Simulation summary

formula & symmetry & system & theory & remark & result \\
\hline
a parallel bilayer of InSe in AbbA BccB stacking & - & sites lettered from the bottom, anions in capitals, in an applied vertical field D/ε0, positive upward, atoms held fixed, steps are vacuum above minus below, without the applied field's own drop & DFT (LDA) & not checked against measurements & electrostatic potential step at 2 V/nm 2891.9 mV \\
LuRuB2 & Pnma & r2SCAN structure, axes b < a < c & DFT-r2SCAN & - & ballistic conductance per area (across the (111) plane) 0.350 ×10¹⁵ S/m² \\